DFT results

a shorted Hf0.5Zr0.5O2-based FeCAP (Pca21 phase, (111) orientation) with Rh(111) electrodes (6 cation planes thick, ordered alloy, fcc Rh strained to fit the film, abrupt single-domain model, polarization counted from cubic fluorite, with 1/2 O removed and 1/2 F added for each outermost cation at its top interface, polarized toward the top interface) was studied in r2SCAN+rVV10 (remark: not checked against measurements), where its polarization along the film normal for the mid-film structure at zero electric field, with respect to cubic fluorite equals 31.9 μC/cm², its electric displacement at the centre of the film equals 31.8 μC/cm², its mid-film strain along the film normal, referenced to bulk with identical in-plane lattice constants equals 0.0 % and its mean cation–anion relative polar displacement along the plane normal in the bulk equals 0.17 Å.

a shorted capacitor of wurtzite Al0.86B0.14N (0001) between MoSi2(110) electrodes (8 cation planes thick, ordered alloy with zigzag chains of the rarer cation, tetragonal MoSi2 strained to fit the film, abrupt single-domain model) was studied in r2SCAN+rVV10 (remark: not checked against measurements; an electrode reconstructed), where its out-of-plane polarization P_z of the film's central structure, evaluated at zero field with the nonpolar layered hexagonal phase as the reference equals 137.7 μC/cm², its electric displacement at the centre of the film equals 136.7 μC/cm² and its mid-film strain along the film normal, referenced to bulk with identical in-plane lattice constants equals 0.0 %.